Computed values

an O vacancy near the interface of SiO2 on Si(111) (5.6 Å into the amorphous SiO2 from interface 2, at a site bonded to 2 Si) was studied in TASK (remark: one site in one model; shallow levels aren't counted), where its q for all EF within the Si band gap equals 0.00 e. an O vacancy with added H near the interface of La-doped HfO2/SiO2 on Si(001) (0.2 Å into the amorphous HfO2 from interface 2, the first interface of SiO2 with HfO2) was studied in TASK (remark: one site in one model; shallow levels aren't counted; includes a wider rearrangement of the stack), where its q for all EF within the Si band gap equals 1 e.